First-principles data

r2SCAN gives Mn at the coincidence interface of Ir(111) with TiN(001) (one solute atom per 1.02 nm², matched at 16:11 surface cells, rotated by 4.3°, TiN strained by 3.6% and 0.3%) (remark: not checked against measurements; an idealized interface, with no sites tried inside the TiN) a ΔE_seg^s, bulk Ir substitutional site → Ir fracture surface (negative if segregation is favored) of -0.29 eV.